CNC(CH2)NC(ads) → CH2CNC(ads) + CN(ads) on N-covered Ru(0001), initial N coverage 3.9 atoms nm⁻² (1.02 nm² cell) was studied in rev-vdW-DF2 (remark: the layer rearranges into a higher form than its reference, and a lower one may exist; the search may have missed a lower arrangement of the layer), where its N-C separation at the saddle point for the dissociating bond equals 2.02 Å, its modulus of the imaginary harmonic frequency of the transition structure on a rigid slab equals 364 1/cm, its net Bader charge on the adsorbate in the activated complex equals -1.32 e and its ZPE correction to the forward barrier equals -0.09 eV.

Within ωB97X-D3(BJ), gaseous CBr (name: bromomethylidyne radical) is found to have a Hirshfeld charge on C of -0.09 e, a Hirshfeld charge on Br of 0.09 e, a C Hirshfeld spin population of 0.83 and a Br Hirshfeld spin population of 0.17.

Within r²SCAN + dilute-defect thermodynamics with r²SCAN vibrations, antisite osmium on the aluminum sublattice in OsAl [Pm-3m] (remark: not checked against measurements; uses lower magnetic states in which it wasn't relaxed) is found to have a base-10 logarithm of the equilibrium number of defects per lattice site at 400 °C in the stoichiometric compound of -6.5, a log10 of the equilibrium defect concentration per lattice site at 400 °C with 0.2 at.% excess Al of -10.2 and a log10 of the equilibrium defect concentration per lattice site at 400 °C with 0.2 at.% excess Os of -2.7.

A C atom (in C5H10O2; bonded to 2 O and C, and to C of the surface) of reacted tBuCOOH (turned into C6H13O2 (with CH3 from the slab, on Si)) on SiO2 (amorphous, Si-CH3 coverage 4.1 nm⁻²) (coverage 0.69 per nm²) was studied in r²SCAN ΔSCF on r²SCAN+rVV10 geometries (remark: its lab check passed, but had no case like this; one small patch, and a learned potential made the glass; other products may be lower), where its C 1s core ionization energy (relative to the vacuum level of the surface with no adsorbate, calibrated using one experimental peak) equals 292.78 eV.